With DFT (r2SCAN), we obtain for the (1 1 1) surface plane of Ga2Sc6N in Fm-3m (15.0 Å slab) a calculated VBM–CBM gap of 0.00 eV.